DFT results

Mg2Pt3Al (Cmmm) by HSE06 => density of states within about 0.4 eV of the Fermi level 0.190 states/eV per atom
InAgSeTe (#9) by TASK => hole mass (harmonic mean over directions) 0.260 m_e
Fe3Al2B2 (Cmmm), (110) surface, 14.2 Å film by PBEsol => work function 4.72 eV
CoNb3 (#223), neutral cobalt antisite on the niobium site (Co_Nb), 32-atom cell, Nb-rich by r2SCAN+SOC => formation energy 0.94 eV
W5As4, slab cut parallel to the (110) plane, about 14 Å thick, with Bi for the outermost As by r2SCAN => density of states within about 0.2 eV of the Fermi level 0.476 states/eV per atom
Ti2WMoS8 (Imm2), neutral W-on-Ti antisite, 24-atom cell by r2SCAN+D3(BJ) => mean outward shift of the defect site's first shell of neighbours -0.019 Å, largest shift of a host atom 0.028 Å
Cd4PbTe5(100) surface (#44), 9.2 Å film by MS2 (remark: doubtful: it includes the strain energy of another functional's geometry) => surface energy 0.23 J/m²
CuFe2Sc5 (#69), neutral vacancy on the iron sublattice (V_Fe), 32-atom cell by PBEsol+DMFT => largest lasting moment of a d shell in the paramagnet 0.366 μB, largest instantaneous moment of a d shell 1.804 μB
NbCrCa2O6 (#14) by r2SCAN (remark: not the ground state) => volume 11.5 Å³ per atom
Al6AsSb5 (#5), substitutional phosphorus on the antimony site (P_Sb) (site 2 of 3), 1 in 20 by HSE06 (remark: doubtful: it includes the strain energy of another functional's geometry) => substitution energy -0.52 eV
Au3Ag9Pd2Mg2 (#38) by PET-OMat-S (machine-learned potential) => transverse speed of sound in a polycrystal 1.618 km/s, elastic Debye temperature 209.4 K
ordered HfPtS1.5Se2.5 (#8), atomically thin sheet, 2 layers by MGGAC (remark: doubtful) => ionization energy 6.15 eV
Pt2Ta2ZrSe10 (#156), neutral copper interstitial (Cu_i), 45-atom cell by r2SCAN+D3(BJ) => largest shift of a host atom 0.529 Å
CsAuC2 (P4/mmm), (110) surface, 13.4 Å film by optB88-vdW => ionization energy 4.72 eV
Al3Cu2Sr (#63) by optPBE-vdW => density of states within about 0.4 eV of the Fermi level 0.247 states/eV per atom
chalcopyrite CdGeP2 (I-42d), Zn substituting for Ge, 1 in 8 by LDA+U => computed widest gap near the Fermi level 0.712 eV, computed gap between filled and empty levels 0.000 eV; vs measured: undoped CdGeP2 (I-42d): band gap = 1.8 eV (0 K)
GaAuTe3 (#2) by LDA (remark: doubtful: it includes the strain energy of another functional's geometry) => formation energy -0.10 eV per atom
GaPtSc(010) surface (#62), 4.3 Å film by r2SCAN => work function 4.22 eV
La6RuSn2 (P-62m), (10-10) surface, 21.8 Å film by vdW-DF2 => work function 2.95 eV
Ni2PtCo3, slab cut parallel to the (001) plane, about 10 Å thick, with Ru for the outermost Co by rev-vdW-DF2 => magnetic moment 1.04 μB per atom
FeCs2F6(11-20) surface (#164), 12.2 Å film by PBEsol => electron affinity 5.41 eV
Ti4C3N (#221), substitutional phosphorus on the nitrogen site (P_N), 1 in 4 by LDA => density of states within about 0.4 eV of the Fermi level 0.274 states/eV per atom
ordered Sc0.375In0.375Ga0.25N (#10), neutral vacancy on the scandium sublattice (V_Sc) (site 2 of 2), 32-atom cell by LDA (remark: doubtful) => net spin moment of the cell 0.286 μB, largest spin moment on one atom 0.028 μB
AlRbCs2Cl6 (#225), neutral native rubidium interstitial (Rb_i), 30-atom cell by N12 (remark: doubtful: the moment doesn't fit the electron count, so bands are partly filled on this k-mesh) => computed widest gap near the Fermi level 3.886 eV, computed gap between filled and empty levels 0.000 eV